Simulation summary

gaseous PH2Et by PBE0-D3(BJ) → interatomic distance between the central phosphorus atom and the hydrogen atom of the ligand 1.422 Å, interatomic distance between the central phosphorus atom and the carbon atom of the ligand 1.852 Å, IAO atomic charge at the P center 0.17 e, Bader partial charge on the P centre 1.48 e
Sn at the Σ13 symmetric tilt grain boundary of bcc Mo with boundary plane (431) and tilt axis [$\bar{1}$11], one Mo atom replaced by solute per 1.01 nm² of GB, 2.9 Å from the boundary plane by r2SCAN meta-GGA (remark: this method missed its lab check) → solute segregation energy, referenced to a substitutional site in bulk Mo (negative values favour segregation) -0.03 eV
gas-phase dissociative ionization e⁻ + Cu(NHMe) → Cu⁺ + NHMe + 2 e⁻ by ωB97M-V//ωB97X-D3(BJ) (remark: not checked against measurements) → E$_{th}$ (thermochemical, 0 K) 9.85 eV
gas-phase electron-impact dissociative ionization GeH$_2$FCl + e⁻ → H⁺ + GeHFCl + 2e⁻ by ωB97M-V//ωB97X-D3(BJ) (remark: not checked against measurements) → E$_{th}$ (thermochemical, 0 K) 16.89 eV
InGaZnO$_4$ in the amorphous state, O atom (bonded to 1 In, 1 Ga and 1 Zn; 3.65 Å from the defect) at interstitial H (charge -1; as H on metal; nearest metals Ga at 1.7 Å, Zn at 1.7 Å, Zn at 2.8 Å, Ga at 3.1 Å and Zn at 3.2 Å) by r2SCAN meta-GGA (remark: such values missed their lab check; a learned potential made the glass; usually not the lowest form at this charge; the sign means little, as η is near 1) → ¹⁷O QCC (C_Q) -4.62 MHz, asymmetry parameter η of the electric field gradient tensor 0.96
Al(CH$_3$)F$_2$/W(110) by r2SCAN+rVV10//rev-vdW-DF2 (remark: the same calculation in rev-vdW-DF2 missed its lab check on binding energies; some starts fell apart, so it may be short-lived) → G$_{ads}$ (harmonic), 10 Pa, 200 °C -0.92 eV, G$_{ads}$ (harmonic), 10 Pa, 300 °C -0.66 eV, G$_{ads}$ (harmonic), 10 Pa, 400 °C -0.40 eV
alpha-quartz O$_2$Si, vacancy–carbon defect pair ($\mathrm{V_{Si}}$–$\mathrm{C_{Si}}$), charge -3, spin 1/2, about C1 symmetry, nucleus: O with 1 Si at 1.60 Å, with the most spin by HSE06 hybrid DFT (remark: HSE06, which gave the structure, may spread the hole too far) → smallest-magnitude principal value of the ¹⁷O hyperfine tensor 8.64 MHz, intermediate-magnitude principal value of the ¹⁷O hyperfine tensor 10.8 MHz, ¹⁷O principal hyperfine coupling constant (largest in magnitude) -271 MHz, core contribution to the ¹⁷O Fermi contact term 78.7 MHz
HfO$_2$ in the amorphous state, reaction Hf-O + CH3OH → Hf-OCH3 + H-O of one molecule with one Hf-O bond, attack at the Hf of one HfO7 unit, on a typical 2.17 Å bond whose leaving O is shared by 4 Hf at 101°, 106° and 130° to it by r2SCAN+rVV10 (remark: a learned potential made the glass; other bonds change too; the attacked bond doesn't fully break) → ZPE(products) − ZPE(free reactant molecule) − ZPE(empty glass) 0.19 eV
free pair of neutral iodine and rhenium atoms, lowest-energy spin-unrestricted solution found by scalar-relativistic Hartree-Fock (remark: unlike r2SCAN's) → net number of unpaired spins at a separation of 0.6 Å 2, net number of unpaired spins at a separation of 1.4 Å 4, net number of unpaired spins at a separation of 1.5 Å 4, net number of unpaired spins at a separation of 1.6 Å 4, net number of unpaired spins at a separation of 2.2 Å 6
In-Ga-Zn oxide (amorphous, 3:2:1 metal atomic ratio), Ga atom (bonded to 4 O; 2.60 Å from the defect) at interstitial H (charge -1; as a hydroxyl; nearest metals Ga at 2.3 Å, Zn at 2.5 Å, Ga at 2.6 Å, In at 2.8 Å and In at 2.8 Å) by r2SCAN meta-GGA (remark: such values missed their lab check; a learned potential made the glass; metals trap two of the electrons, and in HSE06 such forms are almost never as stable as charge +1; includes a lasting rearrangement of the glass) → C_Q (e²qQ/h) of ⁷¹Ga -20.3 MHz, asymmetry parameter η of the electric field gradient tensor 0.56
Ru (P6$_3$/mmc, hexagonal), uniaxial tension along [2$\bar{1}$$\bar{1}$0] superimposed on a constant hydrostatic tensile stress of 2 GPa, other stress components relaxed, stress and strain relative to the hydrostatic state by r2SCAN meta-GGA → lateral strain ε$_{lat}$ normal to the plane containing the load axis and [0001] at 1% longitudinal tensile strain -0.3 %, lateral strain ε$_{lat}$ normal to the plane containing the load axis and [0001] at 2.5% longitudinal tensile strain -0.7 %, lateral strain ε$_{lat}$ normal to the plane containing the load axis and [0001] at 5% longitudinal tensile strain -1.3 %, lateral strain ε$_{lat}$ normal to the plane containing the load axis and [0001] at 7.5% longitudinal tensile strain -1.9 %, lateral strain ε$_{lat}$ normal to the plane containing the load axis and [0001] at 10% longitudinal tensile strain -2.6 %, lateral strain ε$_{lat}$ normal to the plane containing the load axis and [0001] at 12.5% longitudinal tensile strain -3.4 %
free pair of neutral arsenic and molybdenum atoms, lowest-energy electronic solution found, head-on encounter, energy as E$_{CM}$ by scalar-relativistic ωB97M-V (remark: not checked against measurements) → r$_{min}$(E = 1 eV) 1.817 Å, r$_{min}$(E = 3 eV) 1.736 Å, r$_{min}$(E = 10 eV) 1.583 Å, r$_{min}$(E = 30 eV) 1.379 Å, r$_{min}$(E = 100 eV) 1.109 Å, r$_{min}$(E = 300 eV) 0.859 Å
cleavage of the B–N bond by aqueous HF$_2$⁻ in the B(OH)$_2$-NHSiH$_3$ cluster model of SiBN, associative pathway, 3 additional explicit waters, etchant concentration 1 mol/L by DLPNO-CCSD(T)/CBS//B3LYP-D4 plus ωB97M-V/SMD solvation (remark: this method missed its lab check) → G(product complex) − G(separated reactants) at 25 °C 9.0 kJ mol⁻¹
rutile TiO$_2$ with 2 Ti replaced by Al and 1 oxygen vacancy in a supercell of 8 formula units, fully strained single-domain (100) epilayer on RuO$_2$, lowest-energy configuration sampled, SG P1, axes as in ideal rutile, at 0 K and constant strain by r2SCAN+rVV10 with PBEsol's Born charges and ε∞ (remark: this method missed its lab check; functionals give different space groups; the cell is polar, so this may be a frozen ferroelectric's response; undoped rutile TiO2 comes out much too soft) → out-of-plane dielectric constant between fields of ±1 MV/cm 31.7, P$_{ind}$ normal to the film (E = 1 MV/cm, stiffer sense) 2.67 μC/cm2, dielectric energy storage density under 1 MV/cm perpendicular to the film for the stiffer field sign 1.32 J/cm³
3C-SiC (F-43m), Pb on C's site by r2SCAN meta-GGA → Bader charge of the Pb atom in charge state +1 -1.27 e, Bader charge of the Pb atom in charge state 0 -1.64 e
aqueous etch step in which water, assisted by HF, cleaves the Si-Si bond of the Si cluster model Si(OH)$_3$-SiH$_3$, associative pathway, 3 additional explicit waters, etchant concentration 1 mol/L by r2SCAN-D4/SMD//B3LYP-D4 (remark: this method missed its lab check) → Gibbs free energy of the reactant complex relative to the separated reactants at 25 °C 16.4 kJ mol⁻¹, free energy of the adduct intermediate relative to the isolated reactants at 25 °C 64.8 kJ mol⁻¹, Gibbs free energy of TS2 (Si–Si cleavage with 5 H transfers) relative to the separated reactants at 25 °C 97.1 kJ mol⁻¹, G(product complex) − G(separated reactants) at 25 °C -89.0 kJ mol⁻¹
NH$_2$⁻ + InCl fragmentation channel in DEA to gaseous InCl(NH$_2$) by B2GP-PLYP-D3(BJ)//ωB97X-D3(BJ) (remark: not checked against measurements) → E$_{th}$ (thermochemical, 0 K) 0.20 eV
Ti (P6$_3$/mmc, hexagonal), Pt on Ti's site at the I2 stacking fault on (0001) by PBEsol on r2SCAN geometries (remark: not checked against measurements) → E$_{seg}$ at the site nearest the fault plane, negative for binding -0.141 eV, E$_{seg}$ at the most stable site near the fault, negative for binding -0.230 eV
amorphous WO$_3$ with 4.1 OH/nm² (model of the native oxide on W), reaction O-H* + MoCl5 → O-MoCl4* + HCl at a full inhibitor layer of (dimethylamino)trimethylsilane (bound by SiMe3(NMe2) + H* → SiC3H9* + C2H7N; 2.7 per nm²), less one molecule per cell,, A = 1.46 nm², P = 10 Pa by transition-state theory on optB88-vdW//r2SCAN+rVV10 (remark: not checked against measurements; a product has no bond to the surface, and might desorb; a surface atom is drawn up, over an unknown barrier; from a constrained structure, not a true saddle; may be too low, as electrons probably enter the slab's coarsely sampled conduction band; one patch of a glass that a learned potential made; with estimated vibrations) → log10 of the rate constant of the reverse reaction in s⁻¹ at 400 °C 2.7
unsupported 12-cation-layer (001) slab cleaved from ferroelectric o-ZrO$_2$ (Pca21), P$_s$ along c, 1 × (OH⁻ on the + face, H⁺ on the − face) adsorbed per cell of area 27 Å² by LDA on r2SCAN+rVV10 geometries (remark: not checked against measurements) → surface energy γ (mean of both faces, relative to the crystal and free H2O at 0 K) 1.26 J m⁻², formation energy relative to monoclinic P21/c bulk and gas-phase H$_2$O at 0 K 215.6 meV per cation, relative energy of the parent bulk polymorph, referenced to bulk monoclinic P21/c 40.1 meV per cation
the gas-phase dissociation SiF2(NHtBu) → SiF(NHtBu) + F by B2GP-PLYP-D3(BJ)//ωB97X-D3(BJ) (remark: not checked against measurements) → energy required to break the bond at T = 0 K 4.54 eV
an isolated pair of neutral Zr and La atoms, lowest electronic state found by scalar-relativistic r2SCAN → E$_{HOMO}$ at R = 2.4 Å -3.22 eV
hexagonal GaN, fluorine–boron defect pair ($\mathrm{F_{N}}$–$\mathrm{B_{Ga}}$), ground-state structure at each charge state q by DD-r2SCAN (remark: not checked against measurements) → lowest eigenvalue of the elastic dipole tensor in charge state 0 (positive for lattice expansion) -20.6 eV, intermediate eigenvalue of the elastic dipole tensor in charge state 0 (positive for lattice expansion) -20.6 eV, largest principal value of the elastic dipole tensor in charge state 0 (positive for lattice expansion) 13.1 eV
ZnMe2 adsorbed on Si(100)-(2×1), with one OH and one H on each dimer, and every OH on the same side of the row, molecularly adsorbed at 0.85 per nm² by ωB97M-V//r2SCAN+rVV10 (remark: not checked against measurements) → electronic adsorption energy ΔE$_{ads}$, exothermic negative -0.53 eV